At the PBE level, rock-salt MgS ((001) plane strained biaxially by +1%) shows an average electron effective mass of 0.35 m_e.
At the PBE level, Mn₂Sc₂Ca₄O₁₁ in #123 (remark: not the ground state; doubtful) shows an average electron effective mass of 0.45 m_e.
At the PBE level, Lu2Ga2AlN5 in I4mm shows an average electron effective mass of 0.23 m_e.
At the r²SCAN+rVV10 level, GeSnO2 in P4mm shows an average electron effective mass of 0.26 m_e.
According to PBE, Ti₂ZrHfO₈ in #21 ((001) plane strained biaxially by +4.5%) (remark: doubtful) has an average electron effective mass of 0.95 m_e.
At the optB88-vdW level, Cd3SSe2 in I-4m2 shows an average electron effective mass of 0.07 m_e.
At the PBE level, TiCa₂GeO₆ in #146 (remark: doubtful) shows an average electron effective mass of 1.71 m_e.
According to PBE, AlSc₃O₆ in #8 (cell parameters taken from Ga₃AlO₆) has an average electron effective mass of 1.59 m_e.
At the LDA level, TiCaO₂Se in #25 shows an average electron effective mass of 0.44 m_e.
According to GFN1-xTB (tight binding), MoWS₃Se in #156 has an average electron effective mass of 1.03 m_e.
According to PBEsol, V₂NbTaO₁₀ in #75 (+1.12% [100]/[001] shear strain) (remark: doubtful) has an average electron effective mass of 0.94 m_e.
At the PBEsol level, Sc4HfZrSi2O14 in Cm shows an average electron effective mass of 2.18 m_e.
According to r2SCAN, SnLi₂F₆ in #162 has an average electron effective mass of 0.82 m_e.
According to mBJ, SnHfSr₂O₆ in #12 (P = 8 GPa) has an average electron effective mass of 0.53 m_e.
At the AM05 level, YSc2InN4 in Pmm2 shows an average electron effective mass of 0.25 m_e.
At the PBE+D3(BJ) level, W₄Se₇Te in #8 (uniaxial strain ∥ [010]: -0.8%) (remark: doubtful) shows an average electron effective mass of 0.44 m_e.
According to GFN1-xTB (tight binding), BN in #187 ((0001) plane strained biaxially by +1.5%) (remark: doubtful) has an average electron effective mass of 1.55 m_e.
According to rSCAN, Al₃GaB₂As₆ in #8 (-1.5% (001) biaxial strain, out-of-plane dimension fixed) has an average electron effective mass of 0.25 m_e.
At the PBEsol level, V₂LaLiO₇ in #119 (cell parameters taken from LiLaNb₂O₇) (remark: doubtful: the gap is so narrow that the bands may be inverted) shows an average electron effective mass of 0.41 m_e.
According to rev-vdW-DF2, Al3B5N8 in Pmm2 (at 2 GPa) has an average electron effective mass of 0.75 m_e.
At the LDA level, TiZrBa₂O₆ in #38 (+1.12% [010]/[100] shear strain) shows an average electron effective mass of 0.66 m_e.
At the LDA level, vacancy-ordered double perovskite PdRb₂Cl₆ in #225 shows an average electron effective mass of 0.79 m_e.
According to GLLB-SC, w-AlN (+2.4% [0001]/[11-20] shear strain) has an average electron effective mass of 0.32 m_e.
According to rSCAN, PbZnCd₃SeTe₄ in #21 has an average electron effective mass of 0.20 m_e.
According to WC, LaBa₂PO₆ in #225 has an average electron effective mass of 0.54 m_e.
At the PBEsol+D3 level, S in P3221 shows an average electron effective mass of 1.08 m_e.
At the PBEsol level, Al₃In₅P₈ in #160 (ordered, space group R3m, 25% unlike pairs) (remark: doubtful) shows an average electron effective mass of 0.11 m_e.
At the PBEsol level, Ba3SnTi2O9 in Cmmm (remark: doubtful) shows an average electron effective mass of 1.46 m_e.
According to LDA, K₃BrI₂ in #123 has an average electron effective mass of 0.29 m_e.
At the TPSS level, ScGe₂TaO₆ in #38 shows an average electron effective mass of 0.54 m_e.
When unstrained InS (orthorhombic, Pnnm) is measured, the electron mass is 0.4 m_e. At the r²SCAN+rVV10 level, InS in C2/m (-1% biaxial strain in the (001) plane) shows an average electron effective mass of 0.33 m_e.
At the r²SCAN+rVV10 level, GeBi3SbTe7 in P3m1 (-1.2% biaxial strain in the (0001) plane) shows an average electron effective mass of 0.20 m_e.